Relaxed structures from a DFT study of a Ga dangling bond (backed by three As) near the interface of HfO2 on GaAs(110)

They can include metastable forms and reference structures, such as a clean host or a free molecule. Learned potentials proposed many of the starting structures, and made any amorphous part.

A reaction's end (As48ClGa48H4Hf39O78, net moment 1 μB), relaxed in r2SCAN:
218
Lattice="11.3358 0 0 0 12.0234 0 -0.0142 0.5917 27.5038" pbc="T T T"
Ga 8.587 2.559 0.086
As 6.867 4.384 0.25
As 1.149 0.077 0.368
As 7.41 0.297 0.403
As 1.256 4.079 0.458
Ga 8.785 10.271 0.544
Ga 8.478 6.165 0.603
Ga 2.631 10.165 0.576
Ga 2.603 2.042 0.717
As 1.269 8.088 0.729
As 7.31 8.33 0.656
Ga 2.616 6.039 0.818
Ga 5.755 0.215 2.365
As 9.83 2.145 2.395
Ga 5.67 4.189 2.407
As 4.277 10.244 2.391
Ga 11.331 0.202 2.519
As 4.244 2.163 2.549
Ga 11.283 4.082 2.531
As 4.313 6.216 2.525
Ga 5.685 8.252 2.524
As 9.913 6.129 2.566
As 9.97 10.207 2.643
Ga 11.263 8.157 2.732
As 7.076 0.179 4.439
Ga 8.524 2.166 4.449
As 7.06 4.142 4.448
As 1.436 0.202 4.505
As 1.449 4.177 4.468
Ga 2.866 6.189 4.528
Ga 8.454 6.151 4.521
As 7.077 8.19 4.526
Ga 2.861 10.233 4.454
Ga 2.88 2.18 4.572
As 1.467 8.199 4.591
Ga 8.468 10.204 4.56
Ga 5.669 0.168 6.442
Ga 0.01 4.191 6.45
Ga 0.004 0.187 6.513
As 9.925 2.188 6.456
Ga 5.675 4.174 6.48
As 4.272 6.182 6.529
As 9.912 6.186 6.488
Ga 5.662 8.199 6.518
As 4.246 10.199 6.474
As 9.929 10.199 6.529
As 4.269 2.171 6.558
Ga 0.001 8.192 6.558
Ga 8.502 2.185 8.442
As 1.445 4.194 8.424
As 7.106 12.185 8.416
Ga 2.824 2.169 8.533
As 7.08 4.182 8.482
Ga 2.853 6.195 8.535
Ga 8.495 6.19 8.488
As 1.43 8.183 8.538
As 7.085 8.204 8.507
Ga 2.819 10.209 8.484
Ga 8.53 10.188 8.541
As 1.399 12.202 8.536
As 9.965 2.205 10.4
Ga 0.046 4.203 10.4
Ga 5.658 12.192 10.379
As 4.229 2.158 10.525
Ga 5.614 4.183 10.464
As 9.917 6.176 10.474
Ga 5.634 8.236 10.486
As 4.189 10.217 10.497
As 9.983 10.162 10.538
As 4.249 6.212 10.553
Ga 0.037 8.144 10.554
Ga 0.007 12.207 10.582
As 7.261 12.191 12.236
Ga 8.474 2.284 12.3
As 1.512 4.172 12.35
Ga 8.37 6.22 12.375
As 7.015 4.201 12.452
As 7.012 8.235 12.481
Ga 8.551 10.128 12.518
Ga 2.722 10.205 12.513
Ga 2.893 2.137 12.613
As 1.443 8.114 12.581
Ga 2.955 6.145 12.677
As 1.36 12.231 12.66
Ga 5.636 12.11 13.939
As 10.009 2.337 14.231
Ga 11.308 4.497 14.158
As 9.664 6.244 14.411
Ga 11.163 8.202 14.417
As 4.133 10.228 14.426
Ga 5.674 4.171 14.527
Ga 5.635 8.257 14.53
As 4.322 2.078 14.587
Ga 11.117 12.221 14.629
As 9.778 10.195 14.679
As 4.289 6.193 14.766
H 8.972 2.383 15.332
O 1.161 5.062 15.414
O 6.458 11.681 15.59
H 6.576 8.493 15.753
O 7.015 4.14 15.935
O 0.396 8.036 16.307
O 0.08 0.718 16.5
Hf 4.361 11.939 16.626
Hf 8.32 5.628 16.724
Hf 1.55 6.268 16.814
O 8.656 7.895 17.188
O 9.054 3.837 17.294
Hf 10.226 9.075 17.319
O 6.517 6.309 17.413
Hf 7.238 11.639 17.363
O 3.072 1.201 17.469
O 5.841 1.212 17.456
O 2.714 10.763 17.467
O 8.517 1.333 17.643
Hf 10.38 2.347 17.614
Hf 6.906 2.885 17.595
O 3.216 7.499 17.612
O 2.868 4.937 17.7
O 5.072 3.805 17.822
O 5.367 10.533 17.797
O 8.982 10.681 17.775
O 0.209 5.548 18.02
Hf 4.62 5.958 17.988
Hf 1.286 12.205 18.051
O 1.071 2.484 18.179
Hf 3.192 3.041 18.366
Hf 3.68 9.301 18.458
O 8.703 5.961 18.735
O 0.043 10.439 18.679
Hf 7.41 7.582 18.905
O 10.608 7.952 19.041
O 10.798 0.954 19.105
O 5.27 7.792 19.208
O 7.257 11.812 19.456
O 7.128 3.236 19.622
O 10.411 3.485 19.636
Hf 10.541 5.95 19.627
Hf 9.328 11.694 19.582
O 2.123 9.062 19.839
O 7.705 9.301 19.821
O 1.919 0.696 19.975
O 4.314 2.174 20.016
O 2.232 3.776 20.036
O 4.884 5.263 19.961
O 4.165 10.348 20.192
Hf 0.703 2.436 20.416
Hf 0.147 9.16 20.364
Hf 6.248 10.475 20.559
O 7.239 6.858 20.81
O 8.923 1.259 20.925
Hf 8.765 3.413 20.867
Hf 5.504 3.479 20.948
O 0.662 6.422 21.023
O 10.126 10.622 21.088
Hf 3.463 0.637 21.241
O 9.409 5.298 21.208
Hf 5.247 6.824 21.243
O 3.273 7.091 21.447
Hf 2.258 5.184 21.546
O 5.399 12.097 21.517
O 10.016 8.045 21.677
Hf 3.104 9.184 21.715
O 5.272 8.852 21.86
O 0.161 1.293 22.057
O 0.848 3.736 22.085
O 7.211 4.367 22.061
O 4.085 4.299 22.24
O 1.119 8.943 22.222
O 7.51 10.838 22.265
O 3.027 11.085 22.535
O 2.835 1.917 22.564
O 5.895 2.313 22.625
Hf 8.191 6.291 22.556
Hf 9.179 9.591 22.725
Hf 9.662 0.9 22.816
O 9.333 2.989 22.767
Hf 0.19 7.261 23.055
O 5.837 6.535 23.16
O 7.734 8.284 23.333
Hf 6.252 12.263 23.297
O 1.766 5.908 23.371
O 9.996 6.069 23.609
Hf 0.909 2.462 23.715
O 10.009 11.154 23.794
Hf 7.592 3.203 23.897
Hf 5.798 8.673 23.893
O 3.512 8.898 23.946
O 7.884 1.143 23.965
Hf 4.196 3.04 23.971
O 10.25 8.621 24.169
O 4.575 0.922 24.336
O 5.57 10.624 24.3
O 7.793 5.385 24.436
Hf 3.399 11.362 24.526
O 10.701 1.455 24.58
O 1.719 12.444 24.682
O 2.38 3.249 24.813
O 3.978 5.059 24.799
O 5.934 3.601 24.883
O 0.156 4.245 24.889
Hf 5.805 5.707 25.157
O 0.88 7.296 25.165
Hf 2.008 5.272 25.278
O 0.96 9.891 25.334
Hf 9.771 5.076 25.373
Hf 11.293 11.686 25.372
O 5.651 7.653 25.546
O 8.782 3.346 25.561
Hf 2.552 8.558 25.677
Hf 10.724 8.569 26.068
O 3.41 10.338 26.33
O 3.08 6.782 26.443
O 9.691 6.829 26.55
O 10.004 10.431 26.607
H 6.515 12.574 26.727
Cl 4.316 2.338 26.808
H 6.415 8.94 26.947

A reaction's end (As48ClGa48H3Hf39O78), relaxed in r2SCAN:
217
Lattice="11.3358 0 0 0 12.0234 0 -0.0142 0.5917 27.5038" pbc="T T T"
As 7.081 0.092 -0.001
Ga 8.208 2.27 0.095
As 1.172 0.072 0.347
As 6.888 4.367 0.274
As 1.248 4.087 0.443
Ga 8.719 10.368 0.491
Ga 8.487 6.163 0.627
Ga 2.654 10.158 0.579
Ga 2.598 2.053 0.719
As 1.274 8.092 0.724
As 7.332 8.322 0.653
Ga 2.609 6.045 0.812
Ga 5.831 0.186 2.192
As 9.79 2.178 2.215
Ga 5.641 4.18 2.407
As 4.295 10.247 2.379
Ga 11.295 0.211 2.455
As 4.266 2.121 2.522
Ga 11.263 4.1 2.499
As 4.303 6.211 2.511
Ga 5.688 8.244 2.499
As 9.92 6.15 2.576
As 9.938 10.223 2.589
Ga 11.252 8.192 2.716
Ga 8.491 2.16 4.321
As 7.055 0.173 4.357
As 7.053 4.148 4.426
As 1.443 4.161 4.433
Ga 2.854 10.243 4.416
As 1.409 0.211 4.454
Ga 2.885 2.165 4.534
Ga 2.848 6.186 4.504
Ga 8.445 6.159 4.519
As 7.073 8.195 4.508
Ga 8.465 10.216 4.525
As 1.461 8.207 4.569
Ga 5.674 0.173 6.387
As 9.909 2.183 6.351
Ga 0.004 4.181 6.417
As 4.237 10.211 6.442
Ga -0.003 0.188 6.474
As 4.265 2.169 6.529
Ga 5.669 4.173 6.46
As 4.265 6.182 6.502
As 9.915 6.184 6.475
Ga 0 8.195 6.539
Ga 5.652 8.206 6.493
As 9.924 10.199 6.5
Ga 8.501 2.184 8.368
As 1.442 4.19 8.397
As 7.104 12.185 8.375
Ga 2.826 2.167 8.51
As 7.081 4.182 8.46
Ga 2.851 6.192 8.511
Ga 8.495 6.192 8.474
As 1.433 8.185 8.519
As 7.08 8.206 8.484
Ga 2.819 10.215 8.458
Ga 8.53 10.188 8.516
As 1.393 12.205 8.505
As 9.963 2.205 10.343
Ga 0.048 4.201 10.38
Ga 5.664 12.192 10.35
As 4.232 2.157 10.506
Ga 5.62 4.18 10.451
As 4.252 6.209 10.53
As 9.921 6.177 10.461
Ga 0.043 8.146 10.539
Ga 5.636 8.237 10.468
As 4.191 10.22 10.475
As 9.985 10.161 10.519
Ga 0.008 12.21 10.556
As 7.269 12.187 12.211
Ga 8.485 2.28 12.26
As 1.513 4.171 12.338
As 7.022 4.197 12.444
Ga 8.377 6.218 12.366
As 7.016 8.233 12.467
Ga 8.56 10.125 12.506
Ga 2.731 10.213 12.501
Ga 2.901 2.135 12.6
As 1.453 8.117 12.569
As 1.36 12.235 12.645
Ga 2.963 6.143 12.656
Ga 5.661 12.111 13.931
As 10.006 2.333 14.208
Ga 11.314 4.491 14.154
As 9.672 6.244 14.406
Ga 11.179 8.198 14.414
As 4.149 10.235 14.415
Ga 5.689 4.168 14.531
Ga 5.638 8.251 14.519
As 4.336 2.073 14.578
Ga 11.124 12.227 14.629
As 9.791 10.193 14.678
As 4.288 6.187 14.755
H 8.951 2.385 15.293
O 1.159 5.042 15.426
O 6.489 11.691 15.585
H 6.585 8.48 15.739
O 7.03 4.136 15.946
O 0.416 8.022 16.305
O 0.098 0.729 16.505
Hf 4.383 11.941 16.617
Hf 8.339 5.625 16.726
Hf 1.579 6.256 16.812
O 8.674 7.901 17.197
O 9.077 3.831 17.294
Hf 10.252 9.073 17.319
O 6.54 6.309 17.424
Hf 7.253 11.631 17.367
O 3.101 1.202 17.473
O 5.871 1.212 17.459
O 2.743 10.765 17.472
Hf 10.407 2.349 17.631
Hf 6.937 2.883 17.615
O 3.249 7.496 17.623
O 8.548 1.325 17.676
O 2.9 4.927 17.704
O 5.106 3.801 17.84
O 5.391 10.526 17.773
O 8.996 10.671 17.792
O 0.249 5.545 18.038
Hf 4.648 5.952 18.011
Hf 1.313 12.207 18.054
O 1.1 2.482 18.192
Hf 3.231 3.034 18.381
Hf 3.714 9.304 18.461
O 8.735 5.963 18.734
O 0.075 10.439 18.67
Hf 7.439 7.58 18.916
O 10.641 7.954 19.043
O 10.83 0.952 19.12
O 5.296 7.776 19.224
O 7.269 11.805 19.469
O 7.163 3.243 19.649
Hf 10.569 5.95 19.635
Hf 9.345 11.705 19.582
O 10.433 3.477 19.65
O 2.159 9.073 19.846
O 7.721 9.289 19.858
O 1.954 0.692 19.979
O 4.36 2.164 20.04
O 2.271 3.763 20.048
O 4.91 5.246 19.983
O 4.214 10.349 20.198
Hf 0.734 2.43 20.421
Hf 0.176 9.169 20.362
Hf 6.286 10.482 20.606
O 7.267 6.833 20.816
O 8.943 1.261 20.948
Hf 8.795 3.406 20.904
Hf 5.542 3.465 20.988
O 0.694 6.405 21.032
O 10.147 10.624 21.082
O 9.433 5.295 21.216
Hf 3.497 0.626 21.253
Hf 5.276 6.816 21.251
O 3.303 7.082 21.453
Hf 2.293 5.174 21.554
O 5.429 12.094 21.577
O 10.055 8.047 21.671
Hf 3.135 9.178 21.721
O 5.302 8.84 21.875
O 0.184 1.287 22.063
O 0.878 3.728 22.09
O 7.253 4.345 22.11
O 1.149 8.938 22.222
O 4.119 4.282 22.264
O 7.551 10.85 22.303
O 3.049 11.073 22.541
O 2.871 1.904 22.577
Hf 8.208 6.272 22.566
O 5.957 2.308 22.677
Hf 9.21 9.581 22.727
Hf 9.69 0.885 22.83
O 9.37 2.99 22.82
Hf 0.222 7.261 23.053
O 5.888 6.511 23.169
O 7.759 8.274 23.334
O 1.799 5.907 23.375
Hf 6.288 12.264 23.359
O 10.02 6.065 23.604
Hf 0.93 2.454 23.718
O 10.051 11.143 23.788
Hf 5.824 8.663 23.905
O 3.534 8.875 23.948
O 7.938 1.138 24.015
Hf 4.227 3.024 24.005
Hf 7.653 3.182 23.976
O 10.268 8.607 24.173
O 5.579 10.606 24.304
O 4.595 0.917 24.366
O 7.851 5.351 24.468
Hf 3.421 11.355 24.534
O 10.723 1.451 24.593
O 1.742 12.438 24.681
O 2.396 3.257 24.801
O 4.012 5.053 24.815
O 5.977 3.596 24.91
O 0.175 4.247 24.89
Hf 5.834 5.695 25.164
O 0.893 7.285 25.165
Hf 2.033 5.272 25.279
O 0.97 9.88 25.332
Hf 9.814 5.116 25.377
Hf 11.315 11.683 25.383
O 5.675 7.635 25.553
Hf 2.562 8.549 25.675
O 8.827 3.383 25.777
Hf 10.737 8.587 26.078
O 3.419 10.325 26.327
O 3.098 6.779 26.444
O 9.736 6.806 26.574
O 10.017 10.436 26.597
Cl 4.303 2.43 26.787
H 6.416 8.89 26.961

A reaction's end (As48ClGa48H4Hf39O78, net moment 1 μB), relaxed in HSE06:
218
Lattice="11.3358 0 0 0 12.0234 0 -0.0142 0.5917 27.5038" pbc="T T T"
As 7.101 0.091 0.022
Ga 8.252 2.263 0.13
As 1.146 0.049 0.283
As 6.886 4.354 0.296
As 1.111 4.174 0.392
Ga 8.728 10.347 0.489
Ga 8.474 6.185 0.619
Ga 2.636 10.17 0.566
As 1.264 8.107 0.718
As 7.298 8.327 0.655
Ga 2.565 6.047 0.801
Ga 2.159 2.117 1.304
Ga 5.856 0.185 2.218
As 9.797 2.187 2.224
Ga 11.319 0.224 2.43
As 4.281 10.267 2.376
Ga 11.23 4.141 2.51
Ga 5.666 4.209 2.456
As 4.275 6.21 2.502
Ga 5.654 8.251 2.504
As 4.329 2.148 2.55
As 9.88 6.18 2.591
As 9.933 10.239 2.594
Ga 11.237 8.205 2.717
Ga 8.488 2.165 4.328
As 7.06 0.174 4.379
As 1.442 4.163 4.424
Ga 2.85 10.25 4.419
As 1.413 0.217 4.451
Ga 2.902 2.169 4.541
As 7.073 4.172 4.461
Ga 2.838 6.191 4.508
Ga 8.436 6.193 4.549
As 7.048 8.21 4.513
Ga 8.463 10.214 4.533
As 1.457 8.214 4.566
Ga 5.67 0.18 6.4
As 9.914 2.188 6.353
Ga 0.007 4.188 6.413
As 4.231 10.22 6.449
Ga 0.002 0.188 6.474
Ga 5.668 4.182 6.478
As 4.26 6.19 6.504
As 9.926 6.199 6.486
Ga 0.009 8.206 6.546
Ga 5.642 8.217 6.504
As 9.925 10.201 6.506
As 4.265 2.177 6.55
Ga 8.504 2.19 8.368
As 1.442 4.195 8.398
As 7.108 12.19 8.382
As 1.39 0.189 8.512
Ga 2.825 2.173 8.524
As 7.085 4.189 8.472
Ga 2.851 6.196 8.515
Ga 8.499 6.199 8.48
As 1.439 8.193 8.526
As 7.08 8.211 8.489
Ga 2.819 10.226 8.465
Ga 8.532 10.192 8.521
As 9.966 2.21 10.345
Ga 0.05 4.207 10.382
Ga 5.667 12.197 10.356
As 4.234 2.16 10.518
Ga 5.622 4.184 10.458
As 4.254 6.214 10.533
As 9.923 6.182 10.467
Ga 0.047 8.149 10.543
Ga 5.636 8.243 10.471
As 4.192 10.227 10.482
As 9.988 10.164 10.524
Ga 0.008 12.214 10.563
As 7.282 12.188 12.209
Ga 8.486 2.287 12.259
As 1.519 4.173 12.339
Ga 8.378 6.222 12.369
As 7.022 4.202 12.452
As 7.016 8.235 12.47
Ga 8.565 10.122 12.51
Ga 2.731 10.217 12.503
Ga 2.902 2.136 12.608
As 1.457 8.119 12.573
Ga 2.966 6.145 12.658
As 1.359 12.238 12.653
Ga 5.676 12.107 13.93
As 10.011 2.341 14.204
Ga 11.323 4.497 14.156
As 9.678 6.249 14.406
Ga 11.187 8.201 14.42
As 4.156 10.24 14.413
Ga 5.692 4.165 14.539
Ga 5.639 8.253 14.522
As 4.349 2.065 14.575
Ga 11.125 12.235 14.631
As 9.798 10.196 14.68
As 4.29 6.187 14.758
H 8.965 2.402 15.295
O 1.15 5.041 15.442
O 6.479 11.688 15.595
H 6.59 8.474 15.745
O 7.027 4.133 15.958
O 0.416 8.024 16.309
O 0.095 0.74 16.506
Hf 4.382 11.946 16.614
Hf 8.339 5.619 16.729
Hf 1.586 6.26 16.815
O 8.673 7.891 17.204
O 9.07 3.821 17.3
Hf 10.246 9.068 17.322
O 6.546 6.304 17.431
Hf 7.243 11.618 17.375
O 3.094 1.208 17.465
O 5.875 1.203 17.465
O 2.746 10.772 17.475
Hf 10.405 2.342 17.637
Hf 6.94 2.873 17.619
O 3.255 7.495 17.628
O 8.549 1.315 17.689
O 2.911 4.927 17.697
O 5.383 10.525 17.769
O 8.987 10.66 17.8
O 5.11 3.793 17.857
Hf 4.653 5.949 18.006
O 0.268 5.563 18.059
Hf 1.313 12.214 18.052
O 1.097 2.478 18.197
Hf 3.224 3.036 18.377
Hf 3.713 9.308 18.46
O 8.738 5.955 18.733
O 0.065 10.439 18.668
Hf 7.44 7.567 18.921
O 10.639 7.955 19.05
O 10.835 0.952 19.121
O 5.296 7.759 19.226
O 7.274 11.79 19.475
Hf 10.566 5.951 19.639
Hf 9.346 11.71 19.578
O 7.174 3.231 19.654
O 10.435 3.473 19.66
O 2.158 9.083 19.848
O 7.698 9.274 19.865
O 1.955 0.693 19.974
O 4.356 2.16 20.035
O 2.268 3.764 20.043
O 4.925 5.242 19.979
O 4.223 10.339 20.199
Hf 0.737 2.425 20.423
Hf 0.171 9.173 20.363
Hf 6.288 10.476 20.621
O 7.266 6.821 20.823
Hf 8.798 3.401 20.916
O 8.95 1.258 20.956
Hf 5.548 3.463 20.959
O 0.688 6.386 21.043
O 10.132 10.612 21.073
Hf 3.502 0.614 21.239
O 9.428 5.291 21.222
Hf 5.277 6.811 21.245
O 3.305 7.072 21.446
Hf 2.281 5.167 21.557
O 5.43 12.097 21.58
O 10.063 8.044 21.67
Hf 3.13 9.166 21.719
O 5.293 8.83 21.88
O 0.179 1.289 22.065
O 0.901 3.706 22.099
O 7.249 4.334 22.113
O 4.127 4.283 22.242
O 1.149 8.923 22.214
O 7.531 10.838 22.317
O 3.049 11.066 22.524
O 2.883 1.894 22.564
Hf 8.202 6.259 22.575
O 5.946 2.313 22.679
Hf 9.202 9.575 22.723
Hf 9.688 0.891 22.843
O 9.35 2.985 22.833
Hf 0.213 7.251 23.052
O 5.89 6.508 23.17
O 7.755 8.265 23.332
O 1.802 5.902 23.379
Hf 6.274 12.268 23.367
O 10.012 6.056 23.62
Hf 0.957 2.419 23.725
O 10.025 11.139 23.78
Hf 4.236 3.035 23.942
Hf 5.822 8.66 23.902
O 7.925 1.139 24.017
Hf 7.644 3.182 23.994
O 3.529 8.89 23.955
O 10.266 8.602 24.16
O 5.567 10.606 24.3
O 4.581 0.918 24.382
O 7.845 5.329 24.476
Hf 3.421 11.33 24.519
O 10.732 1.435 24.587
O 1.738 12.414 24.662
O 2.431 3.223 24.808
O 4.021 5.036 24.805
O 5.958 3.566 24.944
O 0.196 4.221 24.875
Hf 5.837 5.694 25.157
O 0.883 7.276 25.159
Hf 2.034 5.248 25.277
O 0.959 9.861 25.322
Hf 9.844 5.099 25.39
Hf 11.313 11.658 25.375
O 5.684 7.626 25.545
Hf 2.546 8.538 25.682
O 8.835 3.388 25.796
Hf 10.725 8.57 26.067
O 3.406 10.318 26.316
O 3.09 6.763 26.435
O 9.694 6.813 26.564
O 9.992 10.41 26.578
Cl 4.212 2.373 26.866
H 6.39 8.897 26.959
H 5.222 3.11 27.221

A reaction's end (As48ClGa48H4Hf39O78, net moment 1 μB), relaxed in HSE06:
218
Lattice="11.3358 0 0 0 12.0234 0 -0.0142 0.5917 27.5038" pbc="T T T"
As 7.086 0.049 0.003
Ga 8.292 2.175 0.072
As 1.181 0.054 0.357
As 1.276 4.069 0.443
As 6.987 4.294 0.389
Ga 8.736 10.34 0.492
Ga 8.529 6.184 0.643
Ga 2.659 10.14 0.574
Ga 2.612 2.033 0.72
As 1.285 8.066 0.723
As 7.332 8.303 0.666
Ga 2.645 6.025 0.785
Ga 5.847 0.162 2.2
As 9.82 2.148 2.228
As 4.303 10.225 2.38
Ga 11.32 0.179 2.472
As 4.274 2.087 2.534
Ga 5.645 4.141 2.484
Ga 11.292 4.076 2.494
As 4.321 6.186 2.508
Ga 5.697 8.223 2.515
As 9.948 6.126 2.595
As 9.949 10.198 2.595
Ga 11.275 8.175 2.723
Ga 8.512 2.132 4.331
As 7.068 0.152 4.362
As 1.458 4.138 4.437
Ga 2.876 10.222 4.423
As 1.427 0.184 4.471
Ga 2.898 2.14 4.547
As 7.08 4.125 4.466
Ga 8.461 6.143 4.531
Ga 2.863 6.163 4.502
As 7.086 8.177 4.518
Ga 8.479 10.196 4.533
As 1.483 8.188 4.576
Ga 5.689 0.156 6.394
As 9.926 2.165 6.359
Ga 0.019 4.164 6.421
Ga 0.01 0.168 6.487
As 4.277 2.15 6.542
Ga 5.68 4.155 6.487
As 4.277 6.164 6.505
As 9.931 6.169 6.484
Ga 0.016 8.178 6.544
Ga 5.665 8.187 6.503
As 4.253 10.193 6.451
As 9.937 10.18 6.507
Ga 8.514 2.17 8.375
As 1.453 4.176 8.401
As 7.117 12.171 8.381
Ga 2.835 2.152 8.52
As 7.094 4.169 8.479
Ga 2.862 6.179 8.515
Ga 8.507 6.179 8.482
As 1.445 8.173 8.525
As 7.092 8.192 8.492
Ga 2.831 10.202 8.465
Ga 8.542 10.174 8.523
As 1.402 12.191 8.516
As 9.976 2.196 10.348
Ga 0.059 4.193 10.384
Ga 5.673 12.182 10.355
As 4.239 2.147 10.514
Ga 5.625 4.171 10.463
As 4.259 6.202 10.534
As 9.931 6.168 10.467
Ga 0.054 8.136 10.545
Ga 5.643 8.229 10.472
As 4.198 10.212 10.483
As 9.995 10.15 10.525
Ga 0.016 12.199 10.568
As 7.285 12.181 12.207
Ga 8.49 2.279 12.26
As 1.524 4.166 12.341
Ga 8.382 6.213 12.369
As 7.026 4.193 12.453
As 7.022 8.227 12.469
Ga 8.568 10.116 12.509
Ga 2.736 10.207 12.508
Ga 2.904 2.127 12.605
As 1.458 8.111 12.576
Ga 2.969 6.139 12.66
As 1.362 12.229 12.656
Ga 5.678 12.102 13.929
As 10.013 2.343 14.203
Ga 11.326 4.499 14.158
As 9.677 6.247 14.406
Ga 11.183 8.201 14.421
As 4.161 10.235 14.415
Ga 5.691 4.163 14.54
Ga 5.642 8.248 14.519
As 4.351 2.06 14.568
Ga 11.123 12.237 14.636
As 9.796 10.197 14.676
As 4.293 6.184 14.754
H 8.969 2.405 15.296
O 1.157 5.055 15.435
O 6.478 11.695 15.594
H 6.596 8.468 15.739
O 7.02 4.136 15.959
O 0.406 8.033 16.308
O 0.088 0.745 16.507
Hf 4.373 11.956 16.617
Hf 8.328 5.629 16.73
Hf 1.573 6.269 16.82
O 8.661 7.904 17.198
O 9.06 3.832 17.3
Hf 10.236 9.079 17.322
O 6.533 6.31 17.428
Hf 7.236 11.628 17.376
O 3.085 1.22 17.465
O 5.864 1.212 17.463
O 2.739 10.784 17.472
Hf 10.393 2.353 17.639
Hf 6.926 2.884 17.625
O 3.239 7.504 17.62
O 8.539 1.327 17.69
O 2.896 4.938 17.703
O 5.376 10.535 17.77
O 8.982 10.675 17.799
O 5.095 3.803 17.854
O 0.245 5.569 18.049
Hf 4.639 5.959 18.01
Hf 1.304 12.223 18.056
O 1.085 2.487 18.197
Hf 3.213 3.045 18.383
Hf 3.703 9.315 18.459
O 8.724 5.969 18.728
O 0.064 10.449 18.662
Hf 7.422 7.581 18.915
O 10.629 7.968 19.046
O 10.823 0.963 19.122
O 5.28 7.775 19.212
O 7.262 11.808 19.473
Hf 10.552 5.963 19.638
Hf 9.331 11.727 19.582
O 7.154 3.244 19.656
O 10.42 3.486 19.658
O 2.15 9.091 19.845
O 7.681 9.291 19.85
O 1.944 0.708 19.98
O 4.339 2.175 20.042
O 2.249 3.776 20.042
O 4.901 5.255 19.984
O 4.205 10.36 20.194
Hf 0.721 2.438 20.422
Hf 0.165 9.186 20.359
Hf 6.271 10.491 20.613
O 7.248 6.836 20.812
Hf 8.782 3.42 20.911
O 8.939 1.275 20.959
Hf 5.524 3.478 20.979
O 0.674 6.402 21.035
O 10.129 10.632 21.07
O 9.405 5.311 21.216
Hf 5.261 6.83 21.249
Hf 3.487 0.634 21.254
O 3.288 7.089 21.444
Hf 2.279 5.179 21.554
O 5.42 12.115 21.573
O 10.061 8.074 21.662
Hf 3.122 9.184 21.718
O 5.284 8.851 21.863
O 0.166 1.304 22.068
O 0.883 3.725 22.096
O 7.228 4.351 22.107
O 4.099 4.279 22.247
O 1.141 8.942 22.215
O 7.534 10.858 22.304
O 3.043 11.08 22.535
O 2.861 1.905 22.586
Hf 8.168 6.276 22.575
O 5.939 2.33 22.693
Hf 9.201 9.597 22.719
Hf 9.674 0.914 22.847
O 9.338 3.007 22.831
Hf 0.197 7.266 23.039
O 5.867 6.538 23.162
O 7.754 8.284 23.31
O 1.774 5.92 23.364
Hf 6.274 12.274 23.358
O 9.987 6.085 23.605
Hf 0.941 2.445 23.717
O 10.035 11.16 23.785
Hf 5.823 8.658 23.894
O 3.527 8.892 23.947
O 7.917 1.155 24.017
Hf 4.219 3.043 23.999
Hf 7.61 3.201 23.974
O 10.25 8.62 24.167
O 5.564 10.613 24.288
O 4.588 0.922 24.362
O 7.83 5.342 24.473
Hf 3.428 11.355 24.527
O 10.725 1.457 24.597
O 1.731 12.423 24.68
O 2.392 3.253 24.815
O 3.99 5.06 24.755
O 5.954 3.599 24.949
O 0.168 4.26 24.888
Hf 5.803 5.694 25.23
O 0.871 7.294 25.153
Hf 2.028 5.274 25.258
O 0.949 9.876 25.337
Hf 9.8 5.115 25.363
Hf 11.308 11.683 25.378
O 5.738 7.66 25.55
Hf 2.538 8.558 25.661
O 8.822 3.381 25.782
Hf 10.729 8.581 26.064
O 3.405 10.324 26.318
O 3.076 6.788 26.409
O 9.725 6.797 26.574
O 10.014 10.43 26.596
Cl 4.312 2.383 26.807
H 6.434 8.813 26.962
H 5.335 5.469 27.162
